DFT results

r²SCAN+rVV10//rev-vdW-DF2 predicts that gaseous NbI5 in the saturated vapor over solid Nb2I10 (molecular crystal, space group P-1, 1 formula unit per primitive cell) (remark: the same calculation in rev-vdW-DF2 missed its lab check on differences between like compounds; melting and decomposition are ignored; the crystal's vibrations may need more k-points) has a yi at T_sat(1 Torr) of 1.
r²SCAN + Landauer transport predicts that the Mo/MoO2/Mo sandwich with bcc (110) leads and ~14 Å of melt-quenched MoO2 (the lowest in energy of 3 small samples, listed from the bottom up, close-packed rows parallel) (remark: this method missed its lab check on sharp joins of pure metals; a learned potential made the glass) has a spin-up specific resistance of 81.2 fΩ m² and an AR_↓ of 183 fΩ m².
HSE06-D3(BJ)//r²SCAN+rVV10 gives the reaction [C4H9S]* + HfCl4 → Cl* + [C4H9S]HfCl3 at a full inhibitor layer of butanethiol (bound by BuSH + OH* → C4H9S* + H2O; 5.2 per nm²), less one molecule per cell, on a-InGaZnO4 slab with 6.9 surface OH per nm² (1.16 nm² cell) (remark: not checked against measurements; from a constrained structure, not a true saddle; one patch of a glass that a learned potential made; the products lie above the transition state; the slab has a lower form; the top may be a constrained point on the way into the layer) an energy of the transition state with respect to the separated reactants of -0.34 eV.
RPBE//r²SCAN+rVV10 gives the reaction 1/2 Br2(g) → Br(surface) on Br-adsorbed NiAl(110) (θ = 1.1 Br/nm², initially adsorbate-free surface) (0.92 nm² cell) (remark: r2SCAN+rVV10 missed its lab check) a mean reaction energy between zero coverage and this coverage of -1.23 eV.
scalar-relativistic r²SCAN gives an isolated pair of neutral Ti and Ag atoms (lowest electronic state found, spin-unrestricted) a difference between the numbers of majority- and minority-spin electrons at 0.6 Å of 3, a difference between the numbers of majority- and minority-spin electrons at 0.7 Å of 3, a difference between the numbers of majority- and minority-spin electrons at 0.8 Å of 3, a difference between the numbers of majority- and minority-spin electrons at 0.9 Å of 3, a difference between the numbers of majority- and minority-spin electrons at 1 Å of 3 and a difference between the numbers of majority- and minority-spin electrons at 1.1 Å of 3.
rev-vdW-DF2//r²SCAN+rVV10 predicts that the reaction RuO4 → RuO4* (in which the surface's Si-N bond parts) at a full inhibitor layer of butanoic acid (bound by nPrCOOH + NH2* → C4H7O2* + NH3; 4.3 per nm²) on amorphous Si3N4 with 4.3 NH2 and 4.3 NH per nm² (1.16 nm² cell) (remark: not checked against measurements; from a constrained structure, not a true saddle; its edge-sharing tetrahedra may be unusually reactive; its electronic state is in doubt; one patch of a glass that a learned potential made; the slab has a lower form) has an energy of the transition state with respect to the separated reactants of 4.73 eV, a surface reaction barrier starting from the adsorbed state of 5.19 eV and an increase in TS energy caused by the inhibitor, relative to the uninhibited surface, each at its best site of 4.41 eV.
r²SCAN+rVV10 predicts that a single Rh adatom on monolayer 1T-HfS2 (including any reaction with the surface) (remark: this method missed its lab check; it reacts with the surface, and a lower structure may well be missing) has an adsorption energy relative to the isolated gas-phase atom (positive = exothermic) of 4.20 eV.
HISS predicts that a Ge•(Si₂Ge) dangling bond near the relaxed Si0.25Ge0.75(001)/SiO2 boundary (1.4 Å into the Si0.25Ge0.75 from interface 1, total charge 0, reaction: Ge• + H2O → Ge-OH + H) (remark: one path at one site in one model; the released atom ends up bonded, not free; not checked against measurements) has a formation energy of the initial state from the neutral dangling bond and gas-phase H2O of 0.07 eV, a ΔETS vs. DB⁰ + H2O(g) of 1.76 eV and a relative energy of the final state (zero: separated neutral dangling bond and H2O gas molecule) of 0.65 eV.
PBEsol ΔSCF on r²SCAN+rVV10 geometries predicts that a Ga atom (bonded to 3 C, and to O of the surface) of intact adsorbed GaMe3 on Ru(0001) with a quarter monolayer of atomic oxygen adsorbed at hcp hollows in a (2×2) arrangement (coverage 0.99 per nm²) (remark: not checked against measurements; at best metastable, as a reacted form is lower) has a core-level Ga 2p3/2 binding-energy shift (relative to Ga bonded to 3 C in gaseous GaMe3, after adding the adsorbate-free surface's work function) of -1.94 eV.
r²SCAN+rVV10 predicts that zinc- and silicon-codoped wurtzite AlN, with 4.17% and 4.17% of cation sites occupied, respectively (stress-free, one quasi-random Al44Zn2Si2N48 cell, single domain) (remark: this method missed its lab check) has a piezoelectric coefficient d33 of 4.9 pm/V, a piezoelectric coefficient d31 of -2.0 pm/V, a piezoelectric coefficient d15 of -2.6 pm/V and a d33,f with in-plane substrate clamping, along c of 3.74 pm/V.
rev-vdW-DF2 gives the reaction SiCl3OC(CH3)(CHC(CH3)(O))* → SiCl2OC(CH3)(CHC(CH3)(O))* + Cl* on Si-terminated CoSi2(111) (remark: not checked against measurements; a lower, chelated state may have been missed) a reaction energy with each species adsorbed separately of -0.86 eV.
r²SCAN+rVV10 gives an isolated slab with 8 metal-atom layers built from bulk P42/nmc Hf0.5Zr0.5O2 in the (100) orientation (indexed on a 3.6 × 3.6 × 5.2 Å cell, Hf and Zr in alternate planes, bare) (remark: not checked against measurements; the film left that phase as it relaxed, and what it became depends on the search) an effective CN in cation plane 1, numbered from the surface inward and averaged over both faces of 5.6, an effective CN in cation plane 2, numbered from the surface inward and averaged over both faces of 6.5, an effective CN in cation plane 3, numbered from the surface inward and averaged over both faces of 6.3 and an effective CN in cation plane 4, numbered from the surface inward and averaged over both faces of 6.4.
HSE06 (relaxed in HSE06) gives interstitial H in amorphous In-Ga oxide (In:Ga = 3:1) (mean over samples, Fermi level at the conduction band minimum, against ½H2) (remark: a learned potential made the glass; the activation energy is too high, to judge by measurements) an E_form,min + E_mig (long-range), charge +1 of -0.01 eV.
binary-encounter-Bethe (BEB) theory on Hartree-Fock orbitals with an ωB97M-V threshold predicts that gaseous WBr4 (name: tungsten tetrabromide) (remark: not checked against measurements; Hartree-Fock's electronic state may differ from DFT's) has a total electron ionization cross section at 70 eV of 19.4 Å², a total electron ionization cross section at 100 eV of 18.3 Å², a total electron ionization cross section at 200 eV of 13.9 Å², a total electron ionization cross section at 500 eV of 7.89 Å² and a total electron ionization cross section at 1000 eV of 4.72 Å².
GGA-PBEsol predicts that a single Ru adatom on Rh(111) with a quarter monolayer of Cl (remark: the adatom is metastable, as it's lower once it enters or rearranges the surface; functionals disagree on its spin; the added element's arrangement is assumed) has a shortest interatomic distance to Cl at the equilibrium adsorption site (lowest in energy) of 2.25 angstrom, an adsorption height at the most stable site, measured from the clean surface's topmost atom of 0.01 angstrom, a Bader charge q in the most favorable site of 0.52 e and an absolute value of the Hirshfeld-projected spin moment on the adatom, most stable site of 0.00 μB.
r²SCAN molecular dynamics gives one impact of a neutral 15 eV Ar atom on fluorinated monoclinic HfO2(-111), with 18.3 F per nm² (incident along the normal, aimed at a point 0.1 Å from the highest atom, which is F, on a line that passes 0.08 Å from F 1.8 Å above the top and 0.69 Å from Hf at the top, slab at 0 K, depths below the host's highest atom, negative above it) (remark: the total energy wasn't well conserved; one trajectory, not a mean) a slab kinetic energy at 108.1 fs of 5.86 eV and a slab kinetic energy at 150.1 fs of 5.00 eV.